Simulation summary

monoclinic HfO2 (P21/c), In on Hf's site next to N on O's site, charge +1, spin 1/2, on the O site with 3 Hf at a mean 2.08 Å, about C1 symmetry by PBEsol on HSE06 geometries -> net spin magnetization summed over all Hf sites 0.02 electrons, net spin magnetization summed over all In sites 0.00 electrons, net spin magnetization summed over all N sites 0.70 electrons, net spin magnetization summed over all O sites 0.28 electrons
HfZrO4 (Pc), W on Hf's site next to interstitial O, polar orthorhombic phase, Hf and Zr in alternate (001) planes, charge -1, spin 1/2, about C1 symmetry by PBEsol on HSE06 geometries -> net spin magnetization summed over all Hf sites 0.02 electrons, net spin magnetization summed over all O sites 0.23 electrons, net spin magnetization summed over all W sites 0.69 electrons, net spin magnetization summed over all Zr sites 0.06 electrons